Calculated properties

Task: estimate the PBEsol result for the (01-15) surface of Nb6Cr7 in R-3m (no spin).
Answer: surface energy γ 3.05 J m⁻²